Compound	Symmetry	Method	net spin magnetic moment including spin–orbit interaction [μB per formula unit]
monoclinic Ba$_6$Bi$_2$PSe	P2$_1$/c	r2SCAN+rVV10	0.96
Pd5Pt5Au2	P-1	r2SCAN meta-GGA	0.00
orthorhombic Ba$_8$Si$_6$Bi	Pbcn	r2SCAN meta-GGA	0.98
Ti3Ir2CuGaAl2	Amm2	r2SCAN meta-GGA	0.12
hexagonal Zr$_5$Sb$_3$	P6$_3$/mcm	r2SCAN meta-GGA	0.97
Ba4ZnPu3O12	P-1	r2SCAN+U	3.83
tetragonal Sc$_3$Bi$_2$	P4/m	r2SCAN+rVV10	1.61
Ni9CuSb2	P4/mmm	r2SCAN meta-GGA	1.47
triclinic LiMn$_2$SnO$_6$	P1	r2SCAN+U	7.00
tetragonal La$_5$Ir$_2$Cu	I4/mcm	r2SCAN meta-GGA	0.93
rhombohedral Hf$_3$NbCo$_8$	R3m	r2SCAN meta-GGA	9.05
monoclinic Ba$_8$Au$_2$Ga	Cm	r2SCAN meta-GGA	0.51